{"formula": "Bi2Ba2O2S3", "sg": "C2/m, No. 12", "case": "(010) facet, terminated by S (out of Bi2Ba2O2S3) over Ba2Bi2O2S2 (out of Bi2Ba2O2S3) and Bi2Ba2O2S3, from the bulk band edges", "xc": "r²SCAN+rVV10", "electron affinity (EA) [eV]": 3.05}
{"formula": "Nb8Cu2O21", "sg": "C2/m, No. 12", "case": "(100) facet, terminated by Nb over 2 O, from the bulk band edges", "xc": "HSE06", "electron affinity (EA) [eV]": 3.41}
{"formula": "Sc2MgO4", "sg": "Fd-3m, No. 227", "case": "(100) facet, terminated by half a layer of Mg over Sc2O4, from the bulk band edges", "xc": "HSE06", "electron affinity (EA) [eV]": 1.13}
{"formula": "LaSi3N5", "sg": "P2_12_12_1, No. 19", "case": "(010) facet, terminated by N over Si, from the bulk band edges", "xc": "r2SCAN", "electron affinity (EA) [eV]": 1.69}
{"formula": "V3Ga2MgO8", "sg": "C2/m, No. 12", "case": "(100) facet, terminated by Ga over V2O4, from the bulk band edges", "xc": "r2SCAN", "electron affinity (EA) [eV]": 3.65}
{"formula": "sodium tetrabromogallate", "sg": "Pnma, No. 62", "case": "(100) facet, terminated by 2 Br over Na, from the bulk band edges", "xc": "r²SCAN+rVV10", "electron affinity (EA) [eV]": 3.17}
{"formula": "SnZn2GeN4", "sg": "Pmn2_1, No. 31", "case": "(010) facet, terminated by Zn2N2 over SnGeN, from the bulk band edges", "xc": "HSE06", "electron affinity (EA) [eV]": 4.14}
{"formula": "CrLaS3", "sg": "Pnma, No. 62", "case": "(001) facet, terminated by S over La, from the bulk band edges", "xc": "r2SCAN", "electron affinity (EA) [eV]": 4.06}
{"formula": "Mo2Sr5N7", "sg": "P-1, No. 2", "case": "(010) facet, terminated by Sr over N and N, from the bulk band edges", "xc": "r2SCAN", "electron affinity (EA) [eV]": 0.40}
{"formula": "Sr2Sn(Se4)(OH)6·6H2O", "sg": "P-1, No. 2", "case": "(1-10) facet, terminated by H (out of OH3) over O, H, Sr, OH2 (out of OH3) and 2 O, from the bulk band edges", "xc": "r²SCAN+rVV10", "electron affinity (EA) [eV]": 3.77}
{"formula": "Mg3ReH7", "sg": "P63/mmc", "case": "(11-20) surface, ending in half a plane of H over Mg3ReH3, from the bulk band edges", "xc": "HSE06", "electron affinity (EA) [eV]": 1.88}
{"formula": "SmSeO3Cl", "sg": "Pnma, No. 62", "case": "(010) facet, terminated by O over SmSeOCl, from the bulk band edges", "xc": "r2SCAN", "remark": "4f levels left out", "electron affinity (EA) [eV]": 2.65}
{"formula": "PtAg2F6", "sg": "R-3, No. 148", "case": "(01-12) facet, terminated by F over Ag, from the bulk band edges", "xc": "HSE06", "electron affinity (EA) [eV]": 4.86}
{"formula": "FeSi64", "sg": "P-43m, No. 215", "case": "(100) facet, terminated by 8 Si over FeSi8, from the bulk band edges", "xc": "HSE06", "electron affinity (EA) [eV]": 4.20}
{"formula": "AlInAg2Se4", "sg": "I-4, No. 82", "case": "(101) facet, terminated by Se over In, from the bulk band edges", "xc": "r²SCAN+rVV10", "electron affinity (EA) [eV]": 4.83}
{"formula": "HfCuTlSe3", "sg": "Cmcm, No. 63", "case": "(041) facet, terminated by half a layer of HfSe2 over Se, from the bulk band edges", "xc": "r2SCAN", "electron affinity (EA) [eV]": 4.14}
{"formula": "CoNd2BaS5", "sg": "I4/mcm, No. 140", "case": "(101) facet, terminated by half a layer of S over Nd, from the bulk band edges", "xc": "r2SCAN", "remark": "4f levels left out", "electron affinity (EA) [eV]": 4.58}
{"formula": "Al2Cs2As2O7", "sg": "Imm2, No. 44", "case": "(010) facet, terminated by half a layer of Cs2O over AlO, from the bulk band edges", "xc": "HSE06", "electron affinity (EA) [eV]": 0.19}
{"formula": "lithium azide", "sg": "C2/m, No. 12", "case": "(11-1) facet, terminated by N over LiN, from the bulk band edges", "xc": "HSE06", "electron affinity (EA) [eV]": 1.51}
{"formula": "Bi2TeO6", "sg": "Cmce, No. 64", "case": "(001) facet, terminated by half a layer of Bi2Te over O, from the bulk band edges", "xc": "r2SCAN", "electron affinity (EA) [eV]": 3.44}
{"formula": "bismuth oxyselenide", "sg": "C2/c, No. 15", "case": "(110) facet, terminated by Se over Bi, from the bulk band edges", "xc": "r²SCAN+rVV10", "electron affinity (EA) [eV]": 3.87}
{"formula": "NaMn2H2Si3BO11", "sg": "P-1", "case": "(01-1) surface, ending in O over H (out of HO), O, H, O (out of HO) and SiO, from the bulk band edges", "xc": "r²SCAN+U", "electron affinity (EA) [eV]": 3.23}
{"formula": "cupromolybdite (Mo2Cu3O9)", "case": "(001) facet, terminated by O over O and Mo, from the bulk band edges", "xc": "HSE06", "electron affinity (EA) [eV]": 5.84}
{"formula": "Rb2Se5", "sg": "P2_12_12_1, No. 19", "case": "(100) facet, terminated by half a layer of Se over Rb, from the bulk band edges", "xc": "HSE06", "electron affinity (EA) [eV]": 3.29}
{"formula": "GeF2", "sg": "Pnma", "case": "(211) surface, ending in half a plane of F over F, from the bulk band edges", "xc": "HSE06", "electron affinity (EA) [eV]": 2.35}
{"formula": "thallium lead iodide", "sg": "Cmcm, No. 63", "case": "(001) facet, terminated by half a layer of TlI over I, from the bulk band edges", "xc": "r²SCAN+rVV10", "electron affinity (EA) [eV]": 3.65}
{"formula": "CuSb6O8(SO4)2", "sg": "P-1", "case": "(01-1) surface, ending in O over OS, from the bulk band edges", "xc": "r²SCAN+rVV10", "electron affinity (EA) [eV]": 5.83}
{"formula": "WMoF6", "sg": "R-3", "case": "(0001) surface, ending in half a plane of Mo over 3 F, from the bulk band edges", "xc": "HSE06", "electron affinity (EA) [eV]": 2.86}
{"formula": "wolframite-type MgMoO4", "sg": "P2/c", "case": "(010) surface, ending in 2 O over Mg, from the bulk band edges", "xc": "HSE06", "electron affinity (EA) [eV]": 3.88}
{"formula": "Bi2Sr5O2", "sg": "P4/mmm, No. 123", "case": "(001) facet, terminated by half a layer of Bi over 2 Sr, from the bulk band edges", "xc": "HSE06", "electron affinity (EA) [eV]": 4.33}
{"formula": "GeVO4", "sg": "Cmmm, No. 65", "case": "(110) facet, terminated by O over Ge, from the bulk band edges", "xc": "HSE06", "electron affinity (EA) [eV]": 5.93}
{"formula": "CdKGeAs2", "sg": "P-1, No. 2", "case": "(110) facet, terminated by Cd over As, from the bulk band edges", "xc": "r²SCAN+rVV10", "electron affinity (EA) [eV]": 2.88}